MACE-MPA-0 (machine-learned potential) run on Hf3Nb2Se10 (No. 139) finished: energy of formation = -0.74 eV per atom
PBE+D3(BJ) run on Ti2SSe3 (No. 156) finished: energy of formation = -1.20 eV per atom
DFT-PBE run on NbTi2C2Si (No. 187) finished: energy of formation = -0.80 eV per atom
DFT-PBE run on AlGaAs2 (No. 216) finished: energy of formation = -0.42 eV per atom
DFT-r2SCAN run on Ba2LaTaO6 (No. 148) (remark: doubtful: it includes the strain energy of another functional's geometry) finished: energy of formation = -3.40 eV per atom
DFT-PBE run on Cr4Co2B (No. 227) finished: energy of formation = 0.08 eV per atom
MACE-MPA-0 (machine-learned potential) run on Pb2ZrTiO6 (P4mm) finished: energy of formation = -2.51 eV per atom
SevenNet-l3i5 (machine-learned potential) run on ZnSnN2 (No. 14) finished: energy of formation = 0.06 eV per atom
DFT-PBEsol run on Ta3SiC4 (No. 215) finished: energy of formation = 0.14 eV per atom
PBE+D3(BJ) run on SnPt2Te6 (P-3m1) finished: energy of formation = -0.32 eV per atom
PBE+D3(BJ) run on Ga5Al3P3As5 (P3m1) (remark: doubtful: it includes the strain energy of another functional's geometry) finished: energy of formation = -0.37 eV per atom
DFT-PBE run on tetragonal perovskite PbVO3 (remark: doubtful: it includes the strain energy of another functional's geometry) finished: energy of formation = -1.83 eV per atom
DFT-PBEsol run on ScBa2BiO6 (No. 123) finished: energy of formation = -2.43 eV per atom
DFT-PBEsol run on K2TaAsO6 (No. 225) finished: energy of formation = -2.08 eV per atom
DFT-PBE run on AgIn (R-3m) finished: energy of formation = 0.02 eV per atom
DFT-PBEsol run on GePb2C2Sn (No. 44) finished: energy of formation = 1.00 eV per atom